Computed values

Within r²SCAN, Mg2Pd8Ga (C2/m) is found to have a formation enthalpy of -0.49 eV/atom.
Pb2NpS4 (Pbam, orthorhombic) was studied in r2SCAN+rVV10, where its formation enthalpy equals -1.16 eV/atom.
CaLaBi6 (P4/mmm, tetragonal) was studied in r2SCAN+rVV10, where its formation enthalpy equals -0.53 eV/atom.
La4Pd10In21 (C2/m, monoclinic) was studied in r²SCAN, where its formation enthalpy equals -0.65 eV/atom.
NaCrGeS3 (P21/m, monoclinic) was studied in r2SCAN+rVV10, where its formation enthalpy equals -0.94 eV/atom.
Within r²SCAN, LaWN3 (P4mm, tetragonal) is found to have a formation enthalpy of -1.20 eV/atom.
Within r2SCAN+rVV10, C12H12CdO6 (C2221, orthorhombic) is found to have a formation enthalpy of -0.47 eV/atom.
Within r²SCAN, LaScAu2 (P4/mmm, tetragonal) is found to have a formation enthalpy of -0.84 eV/atom.
MgZr2Se4 (P2/m) was studied in r²SCAN, where its formation enthalpy equals -1.50 eV/atom.
Within r²SCAN, Nb6Mo5Mn (Immm, orthorhombic) is found to have a formation enthalpy of -0.09 eV/atom.
Within r²SCAN, LiGd2OsO6 (P21/c) is found to have a formation enthalpy of -2.68 eV/atom.
Within r²SCAN, KCaLaH6 (P-6, hexagonal) is found to have a formation enthalpy of -0.58 eV/atom.
Within r²SCAN, Ti3Ni2Al (Pmc21) is found to have a formation enthalpy of -0.36 eV/atom.
Within r²SCAN, CaY2Al (Immm, orthorhombic) is found to have a formation enthalpy of -0.14 eV/atom.
Am(OH)2Cl (P21/m, monoclinic) was studied in r²SCAN, where its formation enthalpy equals -2.05 eV/atom.
C11H12O3 (P21, monoclinic) was studied in r2SCAN+rVV10, where its formation enthalpy equals -0.24 eV/atom.
Within r²SCAN, Ce2UNpN4 (P2/m, monoclinic) is found to have a formation enthalpy of -1.64 eV/atom.
Sr3PdAg (P21/c, monoclinic) was studied in r²SCAN, where its formation enthalpy equals -0.36 eV/atom.
Within r2SCAN+rVV10, CaMgSnCl6 (P-31c, trigonal) is found to have a formation enthalpy of -2.05 eV/atom.
Within r²SCAN, Sc5CuAg4 (P4/mmm, tetragonal) is found to have a formation enthalpy of -0.26 eV/atom.
HfRhPt (P63/mmc) was studied in r²SCAN, where its formation enthalpy equals -0.99 eV/atom.
Within r²SCAN, EuTl3 (Pm-3m, cubic) is found to have a formation enthalpy of -0.34 eV/atom.
C8H8I2 (P21/c, monoclinic) was studied in r2SCAN+rVV10, where its formation enthalpy equals -0.01 eV/atom.
Within r²SCAN, Ag5Au4In (C2/m, monoclinic) is found to have a formation enthalpy of -0.10 eV/atom.